Calculated properties

[r²SCAN+rVV10] orthorhombic Cs2CdI4 (Pnma): cesium 5p occupation number per atom = 6.0, mean energy of the filled cesium 5p states measured from the valence band edge = -7.43 eV, cadmium 4d occupation number per atom = 10, mean energy of the filled cadmium 4d states measured from the valence band edge = -7.69 eV, iodine 5p occupation number per atom = 5.6, mean energy of the filled iodine 5p states measured from the valence band edge = -1.11 eV
[r2SCAN meta-GGA] Sc6GeSb2Te3 (C2/m): scandium 3d occupation number per atom = 1.8, occupied Sc 3d band centre relative to EF = -2.69 eV, germanium 4s occupation number per atom = 1.5, occupied Ge 4s band centre relative to EF = -8.67 eV, germanium 4p occupation number per atom = 3.5, occupied Ge 4p band centre relative to EF = -2.22 eV
[r2SCAN meta-GGA] Ga3IrRh2Hf3 (P-62m): hafnium 5d occupation number per atom = 2.9, occupied Hf 5d band centre relative to EF = -2.70 eV, rhodium 4d occupation number per atom = 8.2, occupied Rh 4d band centre relative to EF = -3.06 eV, iridium 5d occupation number per atom = 7.9, occupied Ir 5d band centre relative to EF = -3.18 eV
[r²SCAN+rVV10] C30H26F8S2 (P-1): fluorine 2p occupation number per atom = 5.2, mean energy of the filled fluorine 2p states measured from the valence band edge = -7.12 eV
[r2SCAN meta-GGA] AlPdNi4P (P4/mmm): phosphorus 3p occupation number per atom = 3.8, occupied P 3p band centre relative to EF = -5.80 eV
[r2SCAN meta-GGA] Rh4NiMo3 (I4/mmm): molybdenum 4d occupation number per atom = 5.1, occupied Mo 4d band centre relative to EF = -3.00 eV, nickel 3d occupation number per atom = 8.8, occupied Ni 3d band centre relative to EF = -1.83 eV, rhodium 4d occupation number per atom = 8.2, occupied Rh 4d band centre relative to EF = -3.26 eV
[r2SCAN meta-GGA] Cu2YCa (Fm-3m): yttrium 4d occupation number per atom = 2.5, occupied Y 4d band centre relative to EF = -1.74 eV, copper 3d occupation number per atom = 9.8, occupied Cu 3d band centre relative to EF = -2.99 eV
[r²SCAN+rVV10] C24H32I6N4Pb (P-1): nitrogen 2p occupation number per atom = 3.5, mean energy of the filled nitrogen 2p states measured from the valence band edge = -8.97 eV, hydrogen 1s occupation number per atom = 0.6, mean energy of the filled hydrogen 1s states measured from the valence band edge = -6.85 eV, lead 6s occupation number per atom = 2.0, mean energy of the filled lead 6s states measured from the valence band edge = -6.67 eV
[r2SCAN meta-GGA] Ga3ZnAs4 (I-42m): zinc 3d occupation number per atom = 10, occupied Zn 3d band centre relative to EF = -6.59 eV, gallium 4s occupation number per atom = 1.1, occupied Ga 4s band centre relative to EF = -6.61 eV, gallium 4p occupation number per atom = 1.9, arsenic 4s occupation number per atom = 1.5
[r²SCAN+rVV10] ordered HgTe0.5S0.5 (I-42d): sulfur 3p occupation number per atom = 5.0, occupied S 3p band centre relative to EF = -3.12 eV
[r2SCAN meta-GGA] Al3Zn4La2Ge (P-4m2): aluminum 3p occupation number per atom = 2.7, occupied Al 3p band centre relative to EF = -2.64 eV, germanium 4s occupation number per atom = 1.5, occupied Ge 4s band centre relative to EF = -8.65 eV, germanium 4p occupation number per atom = 3.2, occupied Ge 4p band centre relative to EF = -3.35 eV
[r2SCAN meta-GGA] CoNiAs2S2 (P21): arsenic 4p occupation number per atom = 3.3, occupied As 4p band centre relative to EF = -4.12 eV, sulfur 3p occupation number per atom = 4.5, occupied S 3p band centre relative to EF = -4.77 eV
[r2SCAN meta-GGA] Ga3CrTi4 (I4/mmm): titanium 3d occupation number per atom = 2.9, occupied Ti 3d band centre relative to EF = -1.98 eV, chromium 3d occupation number per atom = 5.2, occupied Cr 3d band centre relative to EF = -1.68 eV, gallium 4s occupation number per atom = 1.1, occupied Ga 4s band centre relative to EF = -7.45 eV
[r2SCAN meta-GGA] Sn3Ba9N2 (P-3m1): barium 5p occupation number per atom = 6.0, occupied Ba 5p band centre relative to EF = -14.09 eV, tin 5s occupation number per atom = 1.7, occupied Sn 5s band centre relative to EF = -6.23 eV, tin 5p occupation number per atom = 4.2, occupied Sn 5p band centre relative to EF = -0.88 eV
[r²SCAN+U] RuPtCoO6 (P-31c): oxygen 2p occupation number per atom = 4.8, occupied O 2p band centre relative to EF = -3.82 eV
[r2SCAN meta-GGA] In3Pt4Y2Si (P-4m2): indium 5p occupation number per atom = 2.2, occupied In 5p band centre relative to EF = -3.44 eV, silicon 3p occupation number per atom = 2.9, occupied Si 3p band centre relative to EF = -3.87 eV
[r²SCAN+rVV10] ScCuSb2S5 (Cmc21): sulfur 3p occupation number per atom = 4.7, mean energy of the filled sulfur 3p states measured from the valence band edge = -3.30 eV
[r2SCAN meta-GGA] PdFeCo2Se6 (R3): cobalt 3d occupation number per atom = 7.8, occupied Co 3d band centre relative to EF = -1.78 eV, iron 3d occupation number per atom = 6.6, occupied Fe 3d band centre relative to EF = -2.60 eV, palladium 4d occupation number per atom = 8.8, occupied Pd 4d band centre relative to EF = -3.76 eV
[r2SCAN meta-GGA] Zn2Pd2LaBa (P-3m1): palladium 4d occupation number per atom = 9.5, occupied Pd 4d band centre relative to EF = -3.08 eV, zinc 3d occupation number per atom = 10, occupied Zn 3d band centre relative to EF = -7.45 eV
[r²SCAN+rVV10] Ca2SnGeSe4 (P2/m): tin 5s occupation number per atom = 1.9, mean energy of the filled tin 5s states measured from the valence band edge = -5.49 eV, tin 5p occupation number per atom = 1.7, germanium 4s occupation number per atom = 2.0, mean energy of the filled germanium 4s states measured from the valence band edge = -7.20 eV, germanium 4p occupation number per atom = 1.7
[r2SCAN meta-GGA] Ti2CrAl2CuS8 (Cm): copper 3d occupation number per atom = 9.7, occupied Cu 3d band centre relative to EF = -2.71 eV, aluminum 3p occupation number per atom = 1.6, chromium 3d occupation number per atom = 4.7, occupied Cr 3d band centre relative to EF = -3.34 eV, titanium 3d occupation number per atom = 2.7
[r2SCAN meta-GGA] RbRuF5 (C2/c): rubidium 4p occupation number per atom = 6.0, mean energy of the filled rubidium 4p states measured from the valence band edge = -9.10 eV, ruthenium 4d occupation number per atom = 5.6, mean energy of the filled ruthenium 4d states measured from the valence band edge = -3.87 eV, fluorine 2p occupation number per atom = 5.6, mean energy of the filled fluorine 2p states measured from the valence band edge = -4.58 eV
[r²SCAN+U+rVV10] CrSO4·5H2O (P-1): chromium 3d occupation number per atom = 4.4, mean energy of the filled chromium 3d states measured from the valence band edge = -1.77 eV, hydrogen 1s occupation number per atom = 0.3, mean energy of the filled hydrogen 1s states measured from the valence band edge = -9.87 eV, sulfur 3p occupation number per atom = 1.2, mean energy of the filled sulfur 3p states measured from the valence band edge = -8.83 eV
[r²SCAN+rVV10] LaCa4Te5 (I4/mmm): lanthanum 5d occupation number per atom = 2.3, lanthanum 4f occupation number per atom = 0.2, occupied La 4f band centre relative to EF = -2.61 eV, tellurium 5s occupation number per atom = 1.8, occupied Te 5s band centre relative to EF = -12.06 eV, tellurium 5p occupation number per atom = 5.2
[r²SCAN+rVV10] RbNiNpS3 (P21/m): rubidium 4p occupation number per atom = 6.0, occupied Rb 4p band centre relative to EF = -11.38 eV, nickel 3d occupation number per atom = 8.7, occupied Ni 3d band centre relative to EF = -2.19 eV, neptunium 6d occupation number per atom = 2.3, neptunium 5f occupation number per atom = 4.0
[r2SCAN meta-GGA] MnHf6Sb2 (P-62m): antimony 5p occupation number per atom = 3.6, occupied Sb 5p band centre relative to EF = -3.98 eV
[r²SCAN+rVV10] CsPO2S (P-1): sulfur 3p occupation number per atom = 4.7, mean energy of the filled sulfur 3p states measured from the valence band edge = -1.06 eV
[r2SCAN meta-GGA] CuIr2Ge (Fm-3m): iridium 5d occupation number per atom = 8.2, occupied Ir 5d band centre relative to EF = -3.28 eV, copper 3d occupation number per atom = 9.7, occupied Cu 3d band centre relative to EF = -2.78 eV, germanium 4s occupation number per atom = 1.4, occupied Ge 4s band centre relative to EF = -10.50 eV
[r²SCAN+U] TiCs2F5 (Pmmm): cesium 5p occupation number per atom = 6.0, mean energy of the filled cesium 5p states measured from the valence band edge = -8.72 eV, titanium 3d occupation number per atom = 2.0, mean energy of the filled titanium 3d states measured from the valence band edge = -3.53 eV, fluorine 2p occupation number per atom = 5.7, mean energy of the filled fluorine 2p states measured from the valence band edge = -5.35 eV
[r2SCAN meta-GGA] Ga3Ru4Sc2 (C2/m): gallium 4p occupation number per atom = 2.2, occupied Ga 4p band centre relative to EF = -3.17 eV
[r2SCAN meta-GGA] BiSn2La4 (I-42d): tin 5p occupation number per atom = 3.0, occupied Sn 5p band centre relative to EF = -1.60 eV, bismuth 6s occupation number per atom = 1.6, occupied Bi 6s band centre relative to EF = -10.90 eV, bismuth 6p occupation number per atom = 3.6, occupied Bi 6p band centre relative to EF = -2.48 eV
[r²SCAN+rVV10] BaFrAs (Pnma): barium 5p occupation number per atom = 6.0, mean energy of the filled barium 5p states measured from the valence band edge = -13.22 eV, arsenic 4s occupation number per atom = 1.8, mean energy of the filled arsenic 4s states measured from the valence band edge = -8.58 eV, arsenic 4p occupation number per atom = 4.9, mean energy of the filled arsenic 4p states measured from the valence band edge = -0.59 eV